When a (11-20)-oriented GeSi6C surface (R3m, rhombohedral) (film 3.7 angstroms in thickness) is calculated with BLYP (remark: doubtful: it includes the strain energy of another functional's geometry), the surface energy is 0.72 J/m2.
We ran HSE06 on Al substituting for In (site 1 of 3) in ScIn3GaN5 (Imm2) (1 in 15) and found that its calculated largest energy gap near the Fermi level is 1.486 eV and its calculated HOMO-LUMO energy gap ΔEHL is 1.486 eV.
When a (110)-oriented CoAsO4 surface (Imma, orthorhombic) (film 8.0 angstroms in thickness) is calculated with r²SCAN, the ionization potential is 6.55 eV.
We ran r²SCAN on a neutral Ge vacancy in SrMgGaGe2 (I-4m2) (25-atom cell, from the pure elements) and found that its formation enthalpy is 0.27 eV.
When a neutral Nb vacancy defect in NbCuSe2 (P63mc, hexagonal) (32-atom supercell, referenced to the pure elements) is calculated with PBEsol, the formation enthalpy is 3.32 eV.
We ran WC on a neutral W vacancy defect (next to 2 Ge and 8 Si) in W3MoGeSi7 (Imm2, orthorhombic) (simulation box of 36 atoms) and found that its density of states N(E) averaged over approximately EF ± 0.4 eV is 0.137 states/eV per atom.
When a (11-20)-oriented Ba2AuSi surface (R3m, rhombohedral) (film 8.9 angstroms in thickness) is calculated with r²SCAN, the avg. NN distance rNN is 2.877 angstrom, the separation of the film's two opposite outermost atomic planes is 6.979 angstrom and the smallest interatomic separation is 2.467 angstrom.
We ran r²SCAN on Zn incorporated on the In sublattice in Rh2PtIn (P4/mmm, tetragonal) (sublattice concentration 1/8) and found that its density of states N(E) averaged over approximately EF ± 0.4 eV is 0.829 states/eV per atom.
We ran PBEsol on a (010)-oriented GaAlNSb surface (Cc, monoclinic) (film 7.5 angstroms in thickness) and found that its surface energy is 0.70 J/m2.
When neutral Te on the Mo site (site 2 of 3) in TaMo3Se7Te (P3m1, trigonal) (simulation box of 36 atoms) is calculated with rVV10, the density of states N(E) averaged over approximately EF ± 0.4 eV is 0.356 states/eV per atom.
We ran HSEsol on a (110)-oriented Y4TaN5 surface (I4, tetragonal) (film 5.3 angstroms in thickness) and found that its vacuum work function is 2.46 eV.
When Ir incorporated on the Si sublattice in beta-trisilicon tetranitride (sublattice concentration 1/18) is calculated with PBEsol, the net magnetic moment of the simulation cell (spin only) is 1 μB and the maximum local spin moment is 0.353 μB.